* bare (0001)-oriented Ru, band of the W-F stretch of F bonded to Ru and W (mixed with the skeletal bend at W bonded to five F and three Ru; the lower in wavenumber of 2 such; one mode per cell) at the reacting site after the step WF6 → WF5* + F*, 1.0 nm² supercell: rev-vdW-DF2 (remark: the product may have lower forms) average length of the stretching bonds 2.040 Å
* amorphous In-Zn-O with In:Zn = 1:5, Zn atom (bonded to 5 O at 1.95 to 2.23 Å), quenched sample no. 4, free of defects: r²SCAN with semicore states (remark: such values missed their lab check; a learned potential made the glass) C_Q(⁶⁷Zn) 6.9 MHz
* clean β-Si₃N₄(101̄0) surface, Hf atom (bonded to 4 N, and to N of the surface) of intact adsorbed Hf(NMe2)4, adsorbate coverage of 0.76 per nm²: r²SCAN ΔSCF on r²SCAN+rVV10 geometries (remark: not checked against measurements; at best metastable, as a reacted form is lower; a bond of the surface opens; less sure, as electrons probably drifted into a level that the hole pulls down; less sure for a transition metal in a compound) ΔBE(Hf 4f7/2) vs. Hf bound to 4 N in Hf(NMe2)4(g) 2.48 eV, ΔBE_FS of Hf 4f7/2 relative to Hf bonded to 4 N in gaseous Hf(NMe2)4 -1.02 eV
* isolated slab with 6 metal-atom layers built from bulk P21/c ZrO₂ in the (001) orientation, unpassivated slab, 2×1 in-plane supercell, 1 Al in place of Zr and 1 H interstitial per 54 Å², dopants in the second cation plane: PBEsol on r²SCAN+rVV10 geometries (remark: not checked against measurements) Al solution energy with α-Al2O3 and H₂O as reactants and monoclinic ZrO₂ as product 0.028 eV per Al, change in E_vac(dopant side) − E_vac(far side) due to doping -0.11 eV